1. ScZr5Al3 (P63/mcm, no. 193): r2SCAN stiffness coefficient c11 181 GPa, stiffness coefficient c12 85.3 GPa, stiffness coefficient c13 44.8 GPa, stiffness coefficient c33 200 GPa, stiffness coefficient c44 60.1 GPa
2. Rb2MnO4 (Pnma, no. 62): r²SCAN+U shifted to the HSE06 gap RI at 589 nm (along a) 2.00, refractive index along the b axis at 589 nm 2.06, refractive index for 589 nm light polarised parallel to the c-axis 1.96
3. NdNi2P2 (I4/mmm, no. 139): r2SCAN reflectivity (450 nm) 41 %, reflectivity (550 nm) 47 %, reflectivity (633 nm) 49 %, reflectivity (650 nm) 49 %
4. HfNb2Al4 (I4/mmm, no. 139): r2SCAN (remark: metallic, and in good metals electrons carry most of the heat) ratio of bulk to shear moduli (K/G) 1.50, longitudinal wave velocity 6.39 km/s, transverse elastic wave velocity v_t 3.79 km/s, mean acoustic wave velocity 4.20 km/s, T_D 482 K, theoretical minimum κ_L 1.2 W/(m K)
5. Li2Ti2CoIrGe2 (P-4m2, no. 115): r2SCAN density of states effective mass for electrons 7.3 m₀, N_C (300 K) 5e+20 cm^-3, energy separation between the two lowest conduction bands 0.11 eV, effective mass of a hole (m*_h) 1.7 m₀, hole density-of-states effective mass 3.0 m₀, effective density of states in the valence band at 300 K 1.3e+20 cm^-3
6. C10H17AuCuN6O (P-1, no. 2): r²SCAN+rVV10 E_form -0.01 eV/atom
7. Pb(SeH)Br (C2/m): r²SCAN+rVV10 closest H–Se contact distance 1.47 Å, closest Pb–Se contact distance 2.91 Å, closest Pb–Br contact distance 2.94 Å
8. KFeP2S7 (C2): r2SCAN V/N 24.3 Å³ per atom
9. ordered Hf0.25Zr0.75 (P63/mmc, no. 194): r2SCAN bandwidth of hyperbolic dispersion 0.00 eV, mean imaginary dielectric constant ε₂ due to interband transitions at wavelengths of 800 to 2500 nm 41
10. Hf2MoIr (P4/mmm, no. 123): r2SCAN main component V_zz of the EFG tensor at Hf 1.83 ×10²¹ V/m², EFG asymmetry (Hf) 0.00, size of the Hf NMR quadrupolar coupling C_Q 149 MHz, highest-frequency Hf NQR line 32.0 MHz, main component V_zz of the EFG tensor at Mo 9.28 ×10²¹ V/m², EFG asymmetry (Mo) 0.00
11. Sb6O13 (P21/m, no. 11): r2SCAN hull distance 56 meV atom⁻¹, E_coh 4.16 eV/atom, ρ_calc 5.69 g/cm3, ΔE_f with SOC -1.398 eV/atom [measured: Sb6O13 (Fd-3m): formation enthalpy -1.5311 eV/atom (298 K)]
12. Li4SnGeO6 (C2, no. 5): r2SCAN energy separation between the two highest valence bands 0.05 eV
13. ZnMnCl4 (P2/m, no. 10): r²SCAN+U+rVV10 size of the Mn NMR quadrupolar coupling C_Q 7.44 MHz, highest-frequency Mn NQR line 2.15 MHz
14. Zr2PtZn (P4/mmm): r2SCAN V/N 18.4 Å³ per atom
15. 4H-SnS2: r²SCAN+rVV10 main component V_zz of the EFG tensor at Sn 0.99 ×10²¹ V/m², EFG asymmetry (Sn) 0.00
16. LaNi5Cu7 (Imm2, no. 44): r2SCAN partial DOS of La 5d states at E_F per eV and La atom 0.33, partial DOS of La 4f states at E_F per eV and La atom 0.058, partial DOS of Ni 3d states at E_F per eV and Ni atom 0.91, partial DOS of Cu 3d states at E_F per eV and Cu atom 0.12